DFT results

compound	space group	method	nearest-neighbour Zn–Zn distance [Å]	distance between the nearest zinc and tin atoms [Å]	distance between the nearest praseodymium and zinc atoms [Å]
Pr2Zn5Sn	Cmcm	r²SCAN	2.54	2.66	3.14